Computed values

rev-vdW-DF2 run on Rh(CH2CHCH2)(CO)2* on NH-precovered Rh(211), 7.5 NH nm⁻², supercell area of 1.07 nm² (remark: the layer rearranges into a higher form than its reference, and a lower one may exist) finished: shortest rhodium-rhodium bond from adsorbate to surface = 2.59 Å, nearest surface Rh distance from adsorbate C = 2.02 Å, C–C bond length in the adsorbate = 1.47 Å, d_max(Rh-C) within the adsorbate = 2.13 Å, d_max(C-O) within the adsorbate = 1.19 Å
HSE06 ΔSCF on r2SCAN geometries run on amorphous indium gallium oxide with an atomic In:Ga ratio of 1:2, Ga atom (neighbours O at 1.84, 1.88 and 1.90 Å; H at 1.51 Å; nearest metal In at 2.85 Å; 1.51 Å from the defect) at an O vacancy holding one H (charge -1; as H on metal; the missing O was bonded to 1 In and 2 Ga; nearest metals Ga at 1.7 Å, Ga at 1.9 Å, In at 2.2 Å, In at 3.2 Å and Ga at 3.5 Å) (remark: not checked against measurements; a learned potential made the glass; the structure isn't a minimum in HSE06; metals trap two of the electrons, and in HSE06 such forms are almost never as stable as charge +1; without the cell's charged background, about 0.2 eV higher per unit of positive charge) finished: core-electron binding energy shift ΔCEBE of Ga 2p from the Ga mean in the defect-free film = -0.46 eV
HSE run on diamond-cubic germanium, substitutional Ag, at the measured lattice, charge -2, spin 1/2, about Cs symmetry, nucleus: Ge with 3 Ge at 2.43 to 2.45 Å and 1 Ag at 2.48 Å, with the most spin (remark: probably depends on the cell's size; sensitive to the k-mesh; the isotropic part lacks core polarization) finished: isotropic ⁷³Ge hyperfine constant = -89.2 MHz, anisotropic ⁷³Ge hyperfine coupling constant b (A∥ = a + 2b) = -12.5 MHz
r2SCAN+rVV10 run on amorphous Si3N4 with 4.3 NH2 and 4.3 NH per nm², etch step (*N)SiF3 + HF(g) + HF(g) → *NH + HF(g) + SiF4(g) (HF breaking the last Si-N back bond, with a second HF as the proton's relay; once the site has reacted with 2 HF), at the Si that starts bonded to F at 1.57, F at 1.58, F at 1.59 and N at 1.68 Å, whose 1.68 Å bond breaks, 1.16 nm² cell (remark: one patch of a glass that a learned potential made; one site of one small amorphous model; the reference surface relaxed to a lower form; the saddle covers only a later part of the step; the surface is metastable, as it has a lower form; so low a frequency is only rough) finished: transition-state imaginary frequency ν‡ (lower limit) = 120 1/cm